formula	space group	functional	result
C10Ca3Co9RuY7	P2, monoclinic	r2SCAN	compression modulus 120 GPa
P2Pt3	Pc, monoclinic	the learned potential PET-MAD, at its own relaxed structure and not DFT's	MLIP-relaxed volume 15.63 Å3/atom; E_f (MLIP energies, MLIP-relaxed geometries) -0.405 eV/atom; machine-learned force field energy above the hull of competing phases at MLFF-optimised geometries 136 meV atom⁻¹